1. niobium diphosphide (#12): DFT-r2SCAN shortest Nb nearest-neighbour distance 2.581 Å, maximum distance from Nb to its first-shell neighbors 3.293 Å
2. Li4Nb4SO7 (Cm): DFT-r2SCAN shortest Nb nearest-neighbour distance 2.111 Å, maximum distance from Nb to its first-shell neighbors 2.423 Å
3. SBN50 (#10): DFT-r2SCAN shortest Nb nearest-neighbour distance 1.869 Å, maximum distance from Nb to its first-shell neighbors 2.234 Å